Within Slack's formula on r2SCAN's elastic constants, Li2BaMg(PO4)2 [P-3] is found to have a lattice thermal conductivity estimated with the Slack equation at 300 K of 10.18 W/m-K.
Within r2SCAN, an Y₂Zr₂N₃(201) slab [C2/m] is found to have a surface energy σ of 1.7 J m-2.